Calculations on a substitutional phosphorus impurity at the oxygen site in monoclinic hafnium oxide (oxygen site having 3 hafnium neighbours, mean distance 2.08 Å, excess of spin-up over spin-down worth 0 μB at charge +3 and 1 μB at charge +2, charge +3 relaxed to a metastable form) with HSE06 (remark: it has rearranged away from the named sites; one charge is never the lowest (negative U); one vibration describes it poorly; the host also self-traps holes; such values missed their lab check) yield a 0 K emission peak width (FWHM) for capture of a VBM hole by the +2 charge state of 0.41 eV.